Computed values

Compound; Space group; Case; Method; Result
monoclinic Al1 Nb4; C2/m; -; r2SCAN+SOC; average volume per atom 17.6 Å³/atom
Sc2RuSn; P4/mmm; -; DFT (PBEsol); "electronic density of states near the Fermi level (within about 0.2 eV) 0.368 states/eV per atom; mean Fermi velocity ⟨vF⟩ 4.527 10⁵ m/s; polycrystalline shear modulus in the Voigt-Reuss-Hill approximation 36.37 GPa; Young's modulus (Voigt–Reuss–Hill average) 96.41 GPa; elastic stiffness constant C11 201.6 GPa; elastic stiffness constant C12 40.30 GPa"
Mo2Ru3Ni; P3m1; +0.75% shear strain between [11-20] and [1-100]; HISS; "electronic density of states near the Fermi level (within about 0.2 eV) 0.715 states/eV per atom; strain energy per atom 0.229 meV atom⁻¹; τ_shear 0.757 GPa"
tetragonal magnesium boron nitride; P4/mmm; -2% isotropic strain within the (001) plane; r2SCAN meta-GGA; strain perpendicular to the (001) plane 0.757 %
Pd2Au; C2/c; -; r2SCAN+SOC; average volume per atom 15.8 Å³/atom
monoclinic C1 N2 Ru2 Ti1; Cm; -; r2SCAN meta-GGA; electronic density of states near the Fermi level (within about 0.2 eV) 0.468 states/eV per atom
orthorhombic Co1 Fe1 Ge4; Cmmm; -; OFR2; "electronic density of states near the Fermi level (within about 0.4 eV) 0.332 states/eV per atom; spin polarization near the Fermi level 37.45 %; largest atomic spin magnetic moment 0.664 μB"
tetragonal La1 Sc1; P4/nmm; -; mBEEF; enthalpy of formation 0.07 eV/atom